At the r²SCAN+rVV10 level, a C atom (in C4H11HfO2; bonded to 3 H and C; one of 2 alike) of the adsorbed product of the step O-Hf(OEt)3* → O-HfH(OEt)2* + MeCH=O (earlier: Hf(OEt)4 monomer binds at O-H and loses OEt as EtOH) on (101)-oriented α-cristobalite SiO₂ with a single-silanol surface concentration of 4.9 × 10¹⁴ cm⁻² (adsorbate coverage of 0.61 per nm²) (remark: the product may have lower forms) shows a carbon–hydrogen bond length of 1.09 Å, a carbon–carbon bond length of 1.52 Å and a height above the topmost non-hydrogen atom of the adsorbate-free surface of 3.7 Å.